## amorphous phase of In-Ga-Zn-O with 4:2:3 cation stoichiometry, In atom (bonded to 6 O; 3.75 Å from the defect) at interstitial H (charge +1; as a hydroxyl; nearest metals In at 2.6 Å, In at 2.7 Å, In at 2.8 Å, In at 2.9 Å and Ga at 3.1 Å)
HSE06 on r²SCAN geometries results
remark: such values missed their lab check, which had only other elements; a learned potential made the glass
¹¹⁵In C_Q: 232 MHz